Computed values

Formula, System, Method, Remark, Result
bond scission in CH3Cl* yielding CH3* + Cl* on Si-terminated TiSi(210) (axes chosen so that b < c < a), -, RPBE//rev-vdW-DF2, -, "ETS − EIS, with the adsorbed reactant as initial state 1.10 eV; transition-state energy relative to the gas-phase reactant 0.95 eV"
reaction AlCpI2* → AlI2* + (Cp)* on Al/Sc-terminated Al3Sc(111), -, RPBE//rev-vdW-DF2, -, "ETS − EIS, with the adsorbed reactant as initial state 0.15 eV; transition-state energy relative to the gas-phase reactant -0.74 eV"
dissociation of adsorbed CH2CH into adsorbed CH2 and CH on the Si-terminated NbSi2(10-12) surface, -, rev-vdW-DF2, "this method missed its lab check; the barrier may be far too high, as the path may not begin at the reactant's lowest pose", "ETS − EIS, with the adsorbed reactant as initial state 0.77 eV"
"Rh–I bond cleavage in adsorbed RhI on Rh(111), leaving Rh* and I*", -, RPBE//rev-vdW-DF2, -, "ETS − EIS, with the adsorbed reactant as initial state 0.19 eV"
the reaction CH3C(O)CHCCHCH* → CH3C(O)CHCCHC* + H* on Ir(111), -, optB88-vdW//rev-vdW-DF2, the same calculation in rev-vdW-DF2 missed its lab check, "ETS − EIS, with the adsorbed reactant as initial state 0.60 eV"
reaction cyclo[C(C(C)(CH2))CCC(CH2)CHCH]* → cyclo[C(CC)CCC(CH2)CHCH]* + CH2* on Ru(10-15), -, rev-vdW-DF2, this method missed its lab check, "ETS − EIS, with the adsorbed reactant as initial state 1.42 eV"
reaction Al(iPr-amd)Cl* → Al(iPr-amd)* + Cl* on Al-terminated θ-CuAl2(001), "iPr-amd: N,N'-diisopropylacetamidinate", optB88-vdW//rev-vdW-DF2, the same calculation in rev-vdW-DF2 missed its lab check, "ETS − EIS, with the adsorbed reactant as initial state 0.56 eV"
the reaction tmm* → CH2C(CH)CH2* + H* on Ru/Si-terminated CsCl-type RuSi(110), tmm: trimethylenemethane, RPBE//rev-vdW-DF2, -, "ETS − EIS, with the adsorbed reactant as initial state 1.32 eV"
*Ta(NH3)I2 → *Ta(NH2)(HI)I on ε-TaN(10-11) (N-terminated), -, optB88-vdW//rev-vdW-DF2, "the same calculation in rev-vdW-DF2 missed its lab check; the barrier may be far too high, as the path may not begin at the reactant's lowest pose; only an estimate, as no saddle converged", "ETS − EIS, with the adsorbed reactant as initial state 1.98 eV"
the reaction CH3C(C)N* → CH3CC* + N* on Co(0001), -, optB88-vdW//rev-vdW-DF2, the same calculation in rev-vdW-DF2 missed its lab check, "ETS − EIS, with the adsorbed reactant as initial state 0.89 eV"
elementary step *HBr → *Br + *H on the Si-terminated (110) surface of Mo3Si, -, r2SCAN+rVV10//rev-vdW-DF2, the same calculation in rev-vdW-DF2 missed its lab check, "ETS − EIS, with the adsorbed reactant as initial state 0.06 eV; transition-state energy relative to the gas-phase reactant -0.34 eV"
CH3NH* dissociation into CH3* and NH* on the Si/Ti-terminated Ti5Si3(0001) surface, -, r2SCAN+rVV10//rev-vdW-DF2, "the same calculation in rev-vdW-DF2 missed its lab check; run without spin, with rev-vdW-DF2's change with spin added; the program warned about an electronic state", "ETS − EIS, with the adsorbed reactant as initial state 0.89 eV"
reaction Pt(MeCp)(CH3)* → Pt(MeCp)* + CH3* on Si-terminated PtSi(011) (axes b < a < c), -, optB88-vdW//rev-vdW-DF2, the same calculation in rev-vdW-DF2 missed its lab check, "ETS − EIS, with the adsorbed reactant as initial state 0.23 eV"
dissociation of SiHN(C(CH3)(NCH(CH3)2))(CH(CH3)2)* into iPr-amd* and SiH* on Ni-terminated δ-Ni2Si(100) (b < a < c setting), "iPr-amd: N,N'-diisopropylacetamidinate", r2SCAN+rVV10//rev-vdW-DF2, the same calculation in rev-vdW-DF2 missed its lab check, "ETS − EIS, with the adsorbed reactant as initial state 1.13 eV"
chain-breaking step C6* → CCCC* + C2* on the Al-terminated Al3Ta(110) slab, chain-C6: a chain of bare carbon atoms, RPBE//rev-vdW-DF2, -, "ETS − EIS, with the adsorbed reactant as initial state 1.42 eV"
H transfer to the surface (Si3H8* → SiH3SiH2SiH2* + H*) on the Si-terminated C54-TiSi2(111) slab with a preadsorbed Si adlayer of 8.8 atoms nm⁻², lateral cell area: 1.36 nm², optB88-vdW//rev-vdW-DF2, the same calculation in rev-vdW-DF2 missed its lab check on clean surfaces' barriers, "ETS − EIS, with the adsorbed reactant as initial state 0.90 eV; activation barrier for the back reaction starting from separately adsorbed products 1.43 eV; transition-state energy relative to the gas-phase reactant 0.28 eV"